First-principles data

| compound | symmetry | theory | electron effective mass m* [m₀] |
|---|---|---|---|
| ordered K$_{0.25}$Na$_{1.75}$O | No. 44 | r²SCAN | 0.36 |
| Rb$_2$SnBr$_2$Cl$_4$ | No. 139 | DFT-LDA | 0.33 |
| LiBa$_2$AgP$_2$ (lithium barium silver phosphide) | No. 187 | r²SCAN+D3(BJ)-ATM+SOC | 0.45 |
| Hg$_2$MgBe$_2$Se$_3$Te$_2$ | No. 8 | r²SCAN | 0.13 |